DFT results

r2SCAN+rVV10 run on monoclinic HfZrPtSe6 (#8), Cr-on-Pt substitution, Cr doping level: 25% (remark: doubtful: the moment doesn't fit the electron count, so bands are partly filled on this k-mesh) finished: computed widest gap near the Fermi level = 0.759 eV, computed gap between filled and empty levels = 0.000 eV
DFT-PBEsol run on monoclinic Ba2SiS5 (#8) finished: hole mass (harmonic mean over directions) = 0.890 m_e